DFT results

| Formula | Method | Molar reaction enthalpy Δ<sub>r</sub>H at T = 298 K [kJ/mol] |
|---|---|---|
| gas-phase insertion reaction of GeH<sub>2</sub> with SiH<sub>2</sub>Cl<sub>2</sub> giving GeH<sub>2</sub>ClSiH<sub>2</sub>Cl | PW6B95-D3(BJ)//ωB97X-D3(BJ) | -144.1 |